Calculated properties

substitutional Al_Hf defect at the (010) 180° domain wall of Pca2_1 Hf0.5Zr0.5O2, tetragonal pattern kept, polar layers in register, cation planes ordered alternately along c, -2% biaxial strain transverse to the polar axis, charge -1, defect at (0, 0, 0) (non-polar parent cell), 1 defect per 53 Å² of wall
functional: r2SCAN+rVV10
remark: not checked against measurements; uncorrected for its images' field, which can attract the wall
magnitude of ΔE between the domains on either side of the wall: 0.003 eV